{"formula": "ordered In0.375Ga0.625P0.625As0.375", "sg": "Pmm2", "xc": "DD-r2SCANH", "calculated largest energy gap near the Fermi level [eV]": 1.444, "calculated occupied-unoccupied gap [eV]": 1.444}